Computed values

We ran r2SCAN meta-GGA on BaNi6B4 [No. 164] and found that its volume-normalised absorption cross-section of a small spherical particle in water over 400–700 nm is 20 μm²/μm³ and its volume-normalised absorption cross-section of a small spherical particle in water over 700–1350 nm is 7.0 μm²/μm³.

We ran r2SCAN meta-GGA on BaRh2Cu [No. 166] and found that its volume-normalised absorption cross-section of a small spherical particle in water over 400–700 nm is 15 μm²/μm³ and its volume-normalised absorption cross-section of a small spherical particle in water over 700–1350 nm is 3.8 μm²/μm³.

We ran r2SCAN meta-GGA on Ca2Pd [P-62m] and found that its volume-normalised absorption cross-section of a small spherical particle in water over 400–700 nm is 38 μm²/μm³ and its volume-normalised absorption cross-section of a small spherical particle in water over 700–1350 nm is 5.8 μm²/μm³.

We ran r2SCAN meta-GGA on SrPd2Al [P63/mmc] and found that its volume-normalised absorption cross-section of a small spherical particle in water over 400–700 nm is 33 μm²/μm³ and its volume-normalised absorption cross-section of a small spherical particle in water over 700–1350 nm is 5.7 μm²/μm³.

When Y2PdPt3In2 [P3m1] is calculated with r2SCAN meta-GGA, the volume-normalised absorption cross-section of a small spherical particle in water over 400–700 nm is 23 μm²/μm³ and the volume-normalised absorption cross-section of a small spherical particle in water over 700–1350 nm is 5.8 μm²/μm³.

We ran r2SCAN meta-GGA on V4C3As [No. 194] and found that its volume-normalised absorption cross-section of a small spherical particle in water over 400–700 nm is 15 μm²/μm³ and its volume-normalised absorption cross-section of a small spherical particle in water over 700–1350 nm is 3.5 μm²/μm³.

When MgIn5 [Cmmm] is calculated with r2SCAN meta-GGA, the volume-normalised absorption cross-section of a small spherical particle in water over 400–700 nm is 3.2 μm²/μm³ and the volume-normalised absorption cross-section of a small spherical particle in water over 700–1350 nm is 0.85 μm²/μm³.

When Y3Ru2Ga3 [No. 63] is calculated with r2SCAN meta-GGA, the volume-normalised absorption cross-section of a small spherical particle in water over 400–700 nm is 17 μm²/μm³ and the volume-normalised absorption cross-section of a small spherical particle in water over 700–1350 nm is 4.8 μm²/μm³.

When Tm5Ru2 [C2/c] is calculated with r2SCAN meta-GGA, the volume-normalised absorption cross-section of a small spherical particle in water over 400–700 nm is 13 μm²/μm³ and the volume-normalised absorption cross-section of a small spherical particle in water over 700–1350 nm is 5.5 μm²/μm³.

When Zr8C4O3 [No. 12] is calculated with r2SCAN meta-GGA, the volume-normalised absorption cross-section of a small spherical particle in water over 400–700 nm is 24 μm²/μm³ and the volume-normalised absorption cross-section of a small spherical particle in water over 700–1350 nm is 5.7 μm²/μm³.

When Y2Ru3Ga [No. 166] is calculated with r2SCAN meta-GGA, the volume-normalised absorption cross-section of a small spherical particle in water over 400–700 nm is 15 μm²/μm³ and the volume-normalised absorption cross-section of a small spherical particle in water over 700–1350 nm is 3.9 μm²/μm³.

When Zr4Zn3 [I4/mmm] is calculated with r2SCAN meta-GGA, the volume-normalised absorption cross-section of a small spherical particle in water over 400–700 nm is 14 μm²/μm³ and the volume-normalised absorption cross-section of a small spherical particle in water over 700–1350 nm is 4.8 μm²/μm³.

We ran r2SCAN meta-GGA on Hf2Ta2Al3 [No. 191] and found that its volume-normalised absorption cross-section of a small spherical particle in water over 400–700 nm is 14 μm²/μm³ and its volume-normalised absorption cross-section of a small spherical particle in water over 700–1350 nm is 3.5 μm²/μm³.

We ran r2SCAN meta-GGA on Mg8RhIn2 [Immm] and found that its volume-normalised absorption cross-section of a small spherical particle in water over 400–700 nm is 11 μm²/μm³ and its volume-normalised absorption cross-section of a small spherical particle in water over 700–1350 nm is 4.6 μm²/μm³.

We ran r2SCAN meta-GGA on Mn3Ir [P4/mmm] and found that its volume-normalised absorption cross-section of a small spherical particle in water over 400–700 nm is 11 μm²/μm³ and its volume-normalised absorption cross-section of a small spherical particle in water over 700–1350 nm is 3.3 μm²/μm³.

When SrAgBi [No. 194] is calculated with r2SCAN+rVV10, the volume-normalised absorption cross-section of a small spherical particle in water over 400–700 nm is 11 μm²/μm³ and the volume-normalised absorption cross-section of a small spherical particle in water over 700–1350 nm is 1.9 μm²/μm³.

We ran r2SCAN meta-GGA on MgPdAu4 [No. 12] and found that its volume-normalised absorption cross-section of a small spherical particle in water over 400–700 nm is 24 μm²/μm³ and its volume-normalised absorption cross-section of a small spherical particle in water over 700–1350 nm is 4.3 μm²/μm³.

When BaYMg6 [No. 187] is calculated with r2SCAN meta-GGA, the volume-normalised absorption cross-section of a small spherical particle in water over 400–700 nm is 25 μm²/μm³ and the volume-normalised absorption cross-section of a small spherical particle in water over 700–1350 nm is 4.8 μm²/μm³.

When Hf2MnRh [No. 225] is calculated with r2SCAN meta-GGA, the volume-normalised absorption cross-section of a small spherical particle in water over 400–700 nm is 12 μm²/μm³ and the volume-normalised absorption cross-section of a small spherical particle in water over 700–1350 nm is 4.4 μm²/μm³.

When Sc2PtAu [P4/mmm] is calculated with r2SCAN meta-GGA, the volume-normalised absorption cross-section of a small spherical particle in water over 400–700 nm is 30 μm²/μm³ and the volume-normalised absorption cross-section of a small spherical particle in water over 700–1350 nm is 6.3 μm²/μm³.

When SrCaAgAu [No. 216] is calculated with r2SCAN meta-GGA, the volume-normalised absorption cross-section of a small spherical particle in water over 400–700 nm is 34 μm²/μm³ and the volume-normalised absorption cross-section of a small spherical particle in water over 700–1350 nm is 12 μm²/μm³.

We ran r2SCAN meta-GGA on ScFe4Zn8 [No. 139] and found that its volume-normalised absorption cross-section of a small spherical particle in water over 400–700 nm is 13 μm²/μm³ and its volume-normalised absorption cross-section of a small spherical particle in water over 700–1350 nm is 5.2 μm²/μm³.

When Ca2PtZn3Ga4 [No. 115] is calculated with r2SCAN meta-GGA, the volume-normalised absorption cross-section of a small spherical particle in water over 400–700 nm is 21 μm²/μm³ and the volume-normalised absorption cross-section of a small spherical particle in water over 700–1350 nm is 4.6 μm²/μm³.

When SrLaMgIn [P4mm] is calculated with r2SCAN meta-GGA, the volume-normalised absorption cross-section of a small spherical particle in water over 400–700 nm is 23 μm²/μm³ and the volume-normalised absorption cross-section of a small spherical particle in water over 700–1350 nm is 5.7 μm²/μm³.

When Ni4Zn3Al [P4/mmm] is calculated with r2SCAN meta-GGA, the volume-normalised absorption cross-section of a small spherical particle in water over 400–700 nm is 25 μm²/μm³ and the volume-normalised absorption cross-section of a small spherical particle in water over 700–1350 nm is 5.7 μm²/μm³.

When Ca3Pt2Ga3 [No. 63] is calculated with r2SCAN meta-GGA, the volume-normalised absorption cross-section of a small spherical particle in water over 400–700 nm is 26 μm²/μm³ and the volume-normalised absorption cross-section of a small spherical particle in water over 700–1350 nm is 6.1 μm²/μm³.

We ran r2SCAN meta-GGA on La2Mg2Ru [No. 139] and found that its volume-normalised absorption cross-section of a small spherical particle in water over 400–700 nm is 17 μm²/μm³ and its volume-normalised absorption cross-section of a small spherical particle in water over 700–1350 nm is 4.3 μm²/μm³.

When ZrRh2Au [No. 123] is calculated with r2SCAN meta-GGA, the volume-normalised absorption cross-section of a small spherical particle in water over 400–700 nm is 6.6 μm²/μm³ and the volume-normalised absorption cross-section of a small spherical particle in water over 700–1350 nm is 3.8 μm²/μm³.

When La2Zn17 [No. 166] is calculated with r2SCAN meta-GGA, the volume-normalised absorption cross-section of a small spherical particle in water over 400–700 nm is 9.8 μm²/μm³ and the volume-normalised absorption cross-section of a small spherical particle in water over 700–1350 nm is 3.5 μm²/μm³.

We ran r2SCAN meta-GGA on Rh6In5Ga [No. 65] and found that its volume-normalised absorption cross-section of a small spherical particle in water over 400–700 nm is 18 μm²/μm³ and its volume-normalised absorption cross-section of a small spherical particle in water over 700–1350 nm is 7.6 μm²/μm³.

When ordered InSb0.25As0.75 [No. 215] is calculated with r2SCAN+rVV10, the volume-normalised absorption cross-section of a small spherical particle in water over 400–700 nm is 8.1 μm²/μm³ and the volume-normalised absorption cross-section of a small spherical particle in water over 700–1350 nm is 1.4 μm²/μm³.

We ran r2SCAN meta-GGA on Pd4Pt5Ag2 [C2/m] and found that its volume-normalised absorption cross-section of a small spherical particle in water over 400–700 nm is 15 μm²/μm³ and its volume-normalised absorption cross-section of a small spherical particle in water over 700–1350 nm is 2.7 μm²/μm³.